Calculated properties

* rhombohedral ordered Ga$_{0.4}$Al$_{0.6}$ (R$\bar{3}$m): DFT (r2SCAN) average atomic basin volume of gallium from Bader analysis 18.4 Å³, average atomic basin volume of aluminum from Bader analysis 15.1 Å³
* triclinic C$_{24}$H$_{24}$MnN$_{6}$O$_{4}$ (P$\bar{1}$): r²SCAN+rVV10 average atomic basin volume of nitrogen from Bader analysis 13.7 Å³, average atomic basin volume of hydrogen from Bader analysis 6.0 Å³, average atomic basin volume of manganese from Bader analysis 10.1 Å³, average atomic basin volume of carbon from Bader analysis 9.1 Å³, average atomic basin volume of oxygen from Bader analysis 15.0 Å³
* orthorhombic Au1 Ni3 Y4 (Pmm2): DFT (r2SCAN) average atomic basin volume of yttrium from Bader analysis 16.7 Å³, average atomic basin volume of nickel from Bader analysis 23.8 Å³, average atomic basin volume of gold from Bader analysis 29.9 Å³
* monoclinic Cs5 H6 Rb1 (C2/m): r²SCAN+rVV10 average atomic basin volume of cesium from Bader analysis 42.1 Å³, average atomic basin volume of rubidium from Bader analysis 32.4 Å³, average atomic basin volume of hydrogen from Bader analysis 19.9 Å³
* hexagonal Al2 Mn1 Sc6 (P$\bar{6}$2m): DFT (r2SCAN) average atomic basin volume of scandium from Bader analysis 14.7 Å³, average atomic basin volume of manganese from Bader analysis 35.7 Å³, average atomic basin volume of aluminum from Bader analysis 35.6 Å³
* rock-salt YN (Fm-3m): DFT (r2SCAN) average atomic basin volume of yttrium from Bader analysis 13.0 Å³, average atomic basin volume of nitrogen from Bader analysis 16.4 Å³
* orthorhombic Cs2 Np2 S5 (Cmce): r²SCAN+rVV10 average atomic basin volume of cesium from Bader analysis 35.9 Å³, average atomic basin volume of neptunium from Bader analysis 18.7 Å³, average atomic basin volume of sulfur from Bader analysis 27.4 Å³
* orthorhombic F11 Ga1 Nb2 (Ibam): DFT (r2SCAN) average atomic basin volume of gallium from Bader analysis 21.6 Å³, average atomic basin volume of niobium from Bader analysis 8.7 Å³, average atomic basin volume of fluorine from Bader analysis 15.2 Å³
* tetragonal Cr3 Ni1 Rh4 (I4/mmm): DFT (r2SCAN) average atomic basin volume of chromium from Bader analysis 10.1 Å³, average atomic basin volume of nickel from Bader analysis 11.2 Å³, average atomic basin volume of rhodium from Bader analysis 16.0 Å³
* monoclinic Ca2 Fe2 N1 P2 (C2/m): DFT (r2SCAN) average atomic basin volume of calcium from Bader analysis 13.0 Å³, average atomic basin volume of iron from Bader analysis 11.6 Å³, average atomic basin volume of phosphorus from Bader analysis 25.6 Å³, average atomic basin volume of nitrogen from Bader analysis 14.7 Å³
* monoclinic N2 Sr3 (C2/m): DFT (r2SCAN) average atomic basin volume of strontium from Bader analysis 19.7 Å³, average atomic basin volume of nitrogen from Bader analysis 23.7 Å³
* monoclinic Dy4 Ge4 In1 Ni2 (C2/m): DFT (r2SCAN) average atomic basin volume of dysprosium from Bader analysis 17.1 Å³, average atomic basin volume of nickel from Bader analysis 15.4 Å³, average atomic basin volume of indium from Bader analysis 27.4 Å³, average atomic basin volume of germanium from Bader analysis 22.4 Å³
* tetragonal O12 Sr4 Ti3 V1 (I4/mmm): r²SCAN+U average atomic basin volume of strontium from Bader analysis 15.4 Å³, average atomic basin volume of titanium from Bader analysis 6.6 Å³, average atomic basin volume of vanadium from Bader analysis 6.7 Å³, average atomic basin volume of oxygen from Bader analysis 12.4 Å³
* trigonal Ac1 H1 O1 S1 (P3m1): DFT (r2SCAN) average atomic basin volume of actinium from Bader analysis 23.1 Å³, average atomic basin volume of oxygen from Bader analysis 13.4 Å³, average atomic basin volume of hydrogen from Bader analysis 2.4 Å³, average atomic basin volume of sulfur from Bader analysis 31.4 Å³
* cubic CdF$_{2}$: DFT (r2SCAN) average atomic basin volume of cadmium from Bader analysis 13.6 Å³, average atomic basin volume of fluorine from Bader analysis 12.7 Å³
* cubic Ag1 Bi1 Fr2 I6 (Fm$\bar{3}$m): r²SCAN+rVV10 average atomic basin volume of francium from Bader analysis 47.5 Å³, average atomic basin volume of silver from Bader analysis 19.8 Å³, average atomic basin volume of bismuth from Bader analysis 24.1 Å³, average atomic basin volume of iodine from Bader analysis 49.5 Å³
* Ta3SBr7 (Cm): r²SCAN+rVV10 average atomic basin volume of tantalum from Bader analysis 14.0 Å³, average atomic basin volume of sulfur from Bader analysis 25.2 Å³, average atomic basin volume of bromine from Bader analysis 29.7 Å³
* monoclinic Al1 Cu1 La2 (P2$_{1}$/m): DFT (r2SCAN) average atomic basin volume of lanthanum from Bader analysis 27.9 Å³, average atomic basin volume of copper from Bader analysis 28.3 Å³, average atomic basin volume of aluminum from Bader analysis 23.8 Å³
* monoclinic Bi2 Ca1 In6 (C2/m): r²SCAN+rVV10 average atomic basin volume of calcium from Bader analysis 14.9 Å³, average atomic basin volume of indium from Bader analysis 27.6 Å³, average atomic basin volume of bismuth from Bader analysis 38.2 Å³
* monoclinic Ca2 N4 Sc1 Ta1 (P2/m): DFT (r2SCAN) average atomic basin volume of calcium from Bader analysis 11.4 Å³, average atomic basin volume of scandium from Bader analysis 8.8 Å³, average atomic basin volume of tantalum from Bader analysis 10.2 Å³, average atomic basin volume of nitrogen from Bader analysis 14.5 Å³
* orthorhombic Li1 O3 (Imm2): DFT (r2SCAN) average atomic basin volume of lithium from Bader analysis 3.3 Å³, average atomic basin volume of oxygen from Bader analysis 11.9 Å³
* CaReBr6 (R-3): r²SCAN+rVV10 average atomic basin volume of calcium from Bader analysis 14.1 Å³, average atomic basin volume of rhenium from Bader analysis 15.0 Å³, average atomic basin volume of bromine from Bader analysis 33.9 Å³
* tetragonal Al1 Y5 (P4/mmm): DFT (r2SCAN) average atomic basin volume of yttrium from Bader analysis 28.7 Å³, average atomic basin volume of aluminum from Bader analysis 34.6 Å³
* tetragonal N2 Sn2 Sr3 (I4/mmm): DFT (r2SCAN) average atomic basin volume of strontium from Bader analysis 19.0 Å³, average atomic basin volume of tin from Bader analysis 36.2 Å³, average atomic basin volume of nitrogen from Bader analysis 18.5 Å³
* monoclinic Ba8 In2 Ir1 (C2/m): DFT (r2SCAN) average atomic basin volume of barium from Bader analysis 36.9 Å³, average atomic basin volume of iridium from Bader analysis 49.4 Å³, average atomic basin volume of indium from Bader analysis 63.1 Å³
* MgZn2Al3 (Immm): DFT (r2SCAN) average atomic basin volume of magnesium from Bader analysis 6.3 Å³, average atomic basin volume of zinc from Bader analysis 24.4 Å³, average atomic basin volume of aluminum from Bader analysis 16.0 Å³
* monoclinic Ac2 Na3 Pu1 Se6 (C2/m): r²SCAN+rVV10 average atomic basin volume of sodium from Bader analysis 10.0 Å³, average atomic basin volume of actinium from Bader analysis 25.5 Å³, average atomic basin volume of plutonium from Bader analysis 22.0 Å³, average atomic basin volume of selenium from Bader analysis 40.5 Å³
* BaZrS3 (C2/m): r²SCAN+rVV10 average atomic basin volume of barium from Bader analysis 27.4 Å³, average atomic basin volume of zirconium from Bader analysis 12.1 Å³, average atomic basin volume of sulfur from Bader analysis 29.5 Å³
* tetragonal Ag2 Ni1 Pt1 (P4mm): DFT (r2SCAN) average atomic basin volume of nickel from Bader analysis 11.0 Å³, average atomic basin volume of platinum from Bader analysis 17.3 Å³, average atomic basin volume of silver from Bader analysis 16.1 Å³
* rhombohedral As2 Se2 Te1 (R$\bar{3}$m): r²SCAN+rVV10 average atomic basin volume of arsenic from Bader analysis 18.7 Å³, average atomic basin volume of tellurium from Bader analysis 28.6 Å³, average atomic basin volume of selenium from Bader analysis 28.7 Å³
* orthorhombic Pt3 Ru2 V3 (Immm): DFT (r2SCAN) average atomic basin volume of vanadium from Bader analysis 9.5 Å³, average atomic basin volume of ruthenium from Bader analysis 14.7 Å³, average atomic basin volume of platinum from Bader analysis 18.5 Å³
* Y2RhAgAl4 (Amm2): DFT (r2SCAN) average atomic basin volume of yttrium from Bader analysis 16.1 Å³, average atomic basin volume of rhodium from Bader analysis 32.8 Å³, average atomic basin volume of silver from Bader analysis 29.6 Å³, average atomic basin volume of aluminum from Bader analysis 14.8 Å³